According to harmonic transition-state theory on rev-vdW-DF2, decomposition of adsorbed RhCl(PF3)2 to adsorbed RhCl(PF3) and adsorbed PF3 on Rh(211) with 7.9 preadsorbed O atoms per nm² (1.78 nm² surface supercell) (remark: this method missed its lab check on clean surfaces' barriers; the surface itself rearranges; the layer rearranges into a higher form than its reference, and a lower one may exist; it may split as it lands; the barrier may be far too high, as the path may not begin at the reactant's lowest pose; may be too fast, as any rise to the separated fragments isn't counted) has a log10 of the forward rate constant in s⁻¹ (200 °C) of 7.7, a log10 of the forward rate constant in s⁻¹ (300 °C) of 8.5 and a log10 of the forward rate constant in s⁻¹ (400 °C) of 9.0.
At the harmonic transition-state theory on r2SCAN+rVV10//rev-vdW-DF2 level, the surface reaction CH3OH_ads → CH3O_ads + H_ads on Mo(321) with 6.3 × 10¹⁴ cm⁻² of preadsorbed I (slab cell with a surface area of 1.11 nm²) (remark: the same calculation in rev-vdW-DF2 missed its lab check on clean surfaces' barriers; the layer rearranges into a higher form than its reference, and a lower one may exist) shows a log10 of the forward rate constant in s⁻¹ (200 °C) of 9.2, a log10 of the forward rate constant in s⁻¹ (300 °C) of 9.7, a log10 of the forward rate constant in s⁻¹ (400 °C) of 10.1 and a log10 of the backward rate constant in s⁻¹ (300 °C, per site at unit coverages) of -2.5.
At the harmonic transition-state theory on r2SCAN+rVV10//rev-vdW-DF2 level, the surface reaction Ir(hfac)(CO)2* -> Ir(CF3C(O)CC(CF3)O)(CO)2* + H* over the (211) facet of Ir precovered with 7.7 CO per nm² (1.82 nm² cell, hfac: hexafluoroacetylacetonate) (remark: the same calculation in rev-vdW-DF2 missed its lab check on clean surfaces' barriers; it may split as it lands; may be too fast, as any rise to the separated fragments isn't counted) shows a log10 of the forward rate constant in s⁻¹ (200 °C) of -0.3, a log10 of the forward rate constant in s⁻¹ (300 °C) of 2.1 and a log10 of the forward rate constant in s⁻¹ (400 °C) of 3.8.
According to harmonic transition-state theory on RPBE//rev-vdW-DF2, the reaction CH3OH* → CH3* + OH* on Ru(0001) precovered with 5.9 CH3 per nm² (slab cell with a surface area of 1.02 nm²) (remark: the reactant is unbound in this method, so this means little) has a log10 of the forward rate constant in s⁻¹ (200 °C) of -0.3, a log10 of the forward rate constant in s⁻¹ (300 °C) of 2.2 and a log10 of the forward rate constant in s⁻¹ (400 °C) of 4.0.
At the harmonic transition-state theory on optB88-vdW//rev-vdW-DF2 level, the reaction cyclo[CH(SiI2)CHCHCHCH]* → cyclo[CH(SiI)CHCHCHCH]* + I* on Ni/Si-terminated NiSi(010) (axes b < a < c) (remark: the same calculation in rev-vdW-DF2 missed its lab check on barriers; a bond is so stretched that an adsorbate may be little more than its pieces) shows a log10 of the forward rate constant in s⁻¹ (200 °C) of 11.5, a log10 of the forward rate constant in s⁻¹ (300 °C) of 11.6 and a log10 of the forward rate constant in s⁻¹ (400 °C) of 11.7.